DFT results

amorphous oxide of In and Ga in the atomic ratio 1:5, In atom (bonded to 5 O; 3.61 Å from the defect) at an O vacancy holding one H (charge -1; as H on metal; the missing O was bonded to 3 Ga; nearest metals Ga at 2.0 Å, Ga at 2.2 Å, Ga at 2.2 Å, Ga at 3.4 Å and In at 3.5 Å)
functional: HSE06 on r²SCAN geometries
remark: such values missed their lab check, which had only other elements; a learned potential made the glass; it may ionize in a larger cell; metals trap two of the electrons, and in HSE06 such forms are almost never as stable as charge +1
QCC C_Q for In-115: -303 MHz

α-quartz germania, Au substituting for Ge (Au(Ge))
functional: HSE06 hybrid DFT
emission FWHM at 300 K for electron capture in charge state 0: 0.67 eV

beta-gallium(III) oxide in No. 12, Ti-N pair (Ti(Ga)–N(O)), charge 0, at a 3-fold site of O and a 6-fold site of Ga, Cs symmetry, local vibrational mode: the only one, mainly a stretch of Ti-N
functional: PBEsol at r²SCAN's lattice
remark: its lab check passed, but had no case like this
harmonic frequency: 896 cm^-1

gas-phase HF activation by Ru(C6H6) through oxidative addition to yield RuH(C6H6)F
functional: PW6B95-D3(BJ)//ωB97X-D3(BJ) (ωB97X-V for some structures)
remark: the same calculation in ωB97M-V missed its lab check on transition metals' reaction enthalpies
molar reaction enthalpy Δ_rH at T = 298 K: -152.4 kJ/mol

the reaction CCCH2CHC(O)O* + O* → CCCH2CC(O)O* + OH* on Ir(100)
functional: RPBE//rev-vdW-DF2
remark: not checked against measurements
reaction energy E_rxn, non-interacting separate adsorbates: -0.42 eV

the reaction CH2C(CH2)NH* → CH2C(CH2)N* + H* on Ni/Si-terminated NiSi(010) (axes b < a < c)
functional: harmonic transition-state theory on RPBE//rev-vdW-DF2
log10 of the rate constant of the forward reaction in s⁻¹ at 200 °C: 2.1
log10 of the rate constant of the forward reaction in s⁻¹ at 300 °C: 4.0
log10 of the rate constant of the forward reaction in s⁻¹ at 400 °C: 5.3
log10 of the reverse rate constant in s⁻¹ at 300 °C, per site at unit coverages: 4.0

F on N's site with added H near the interface of SiO2 on the polar faces of GaN, 3.2 Å into the GaN from interface 1, the Ga face, (0001), of GaN against SiO2
functional: HISS
remark: one site in one model; shallow levels aren't counted; its depth differs with its charge
thermodynamically stable charge state for E_F at the GaN valence band maximum: 3 e
stable defect charge state at E_F = E_C of GaN: 1 e

wurtzite gallium nitride in No. 186, Pb substituting for Ga (Pb(Ga)), charge -1
functional: DFT (PBEsol)
on-site force constant of Pb along the softest direction: 13.8 eV/Å²
intermediate principal value of the onsite force-constant tensor Φ_ii of the lead atom: 13.9 eV/Å²
maximum principal value of the onsite force-constant tensor Φ_ii of the lead atom: 13.9 eV/Å²